{"formula": "flake-C10 adsorbed on Ir(211)", "case": "flake-C10: two fused rings of six bare carbon atoms", "xc": "rev-vdW-DF2", "nearest-neighbour C_ads–Ir_surf distance [Å]": 1.97, "r_max(C–C), adsorbate-internal bonds [Å]": 1.48}
{"formula": "SiC on the Al/Ir-terminated (110) surface of IrAl", "xc": "rev-vdW-DF2", "nearest-neighbour C_ads–Ir_surf distance [Å]": 1.95, "nearest-neighbour C_ads–Al_surf distance [Å]": 2.12, "nearest-neighbour Si_ads–Ir_surf distance [Å]": 2.47, "nearest-neighbour Si_ads–Al_surf distance [Å]": 2.74, "d(C–Si) in the adsorbate [Å]": 1.80}
{"formula": "CpH adsorbed on Si-terminated IrSi(011) (axes b < a < c)", "xc": "rev-vdW-DF2", "nearest-neighbour C_ads–Ir_surf distance [Å]": 2.33, "nearest-neighbour C_ads–Si_surf distance [Å]": 1.91, "r_max(C–C), adsorbate-internal bonds [Å]": 1.56}